DFT results

## (201) CaNi4P2 surface [P42/mnm, No. 136], spin-unpolarized
DFT (r2SCAN) results
surface energy: 1.5 J/m2

## rock-salt SbSn
DFT (r2SCAN) results
density: 6.91 g/cm³
cohesive energy: 2.88 eV/atom
states at Fermi level: 0.38 per eV per atom
experimental value: density 6.94 g/cm³ (B1)

## F6MnNaRb2 [I4/mmm, No. 139]
hybrid DFT (HSE06) results
remark: the magnetic order is undecided
magnetic moment: 0.4 μB/atom

## orthorhombic O5TiY2 [Pnma, No. 62], temperature: 300
Boltzmann equation in PET-MAD, on a structure that the potential relaxed and DFT didn't results
share of the lattice thermal conductivity that is tunnelling between modes at 300 K by the Boltzmann equation in a learned potential: 8.04 %
share of the heat-carrying phonons' scattering that is by four-phonon collisions at 300 K by the Boltzmann equation in a learned potential: 3.5 %
free path beyond which half of the heat is carried at 300 K by the Boltzmann equation in a learned potential: 41.5 nm
lattice thermal conductivity along a at 300 K by the Boltzmann equation in a learned potential: 4.18 W/(m K)
lattice thermal conductivity along b at 300 K by the Boltzmann equation in a learned potential: 9.87 W/(m K)
lattice thermal conductivity along c at 300 K by the Boltzmann equation in a learned potential: 6.15 W/(m K)

## VO [Pmmn]
r2SCAN+U with independent particles and r2SCAN+U's gap results
spread of the onset of absorption between polarisations: 0.19 eV
electronic permittivity by independent particles: 5.81
absorption coefficient at 589 nm: 0.00 per μm
limiting solar efficiency of a film 30 nm thick: 1.21 %

## Ca2O7Ta2 [C2/m, No. 12]
G0W0@r2SCAN (with r2SCAN's spin-orbit coupling added) results
calculated least direct gap by G0W0 with spin-orbit coupling: 7.25 eV
calculated excess of the least direct gap over the band gap by G0W0 with spin-orbit coupling: 0.18 eV

## CdMg2Se3 [Cc, No. 9]
DFT (r2SCAN) results
volume: 27 Å³/atom

## CdCu2S2SiTe2 [C2, No. 5]
HSE06 with spin-orbit coupling results
calculated band gap: 1.6 eV